First-principles data

formula & symmetry & system & theory & result \\
\hline
Hf2CO & R-3m & N substituting for C, 14.3% N & LDA & DOS within ~0.4 eV of EF 0.276 states/eV per atom \\
monoclinic KSbSe₂ & P2/c & (001) face, 6.3 Å slab & PBE & ionization potential (IP) 4.9 eV \\